First-principles data

rev-vdW-DF2 run on bond-breaking step MoO₂Cl₂* → MoOCl₂* + O* on chlorine-precovered molybdenum (321), 7.2 Cl nm⁻², slab area 1.11 × 10⁻¹⁴ cm² per cell (remark: the layer rearranges into a higher form than its reference, and a lower one may exist) finished: d(Mo–O) at the transition state for the bond being cleaved = 2.64 angstrom, magnitude of the imaginary vibrational wavenumber at the saddle point, slab kept rigid = 150 1/cm, net Bader charge of the adsorbate at the transition state = -2.21 e, zero-point energy contribution to the forward activation barrier = -0.03 eV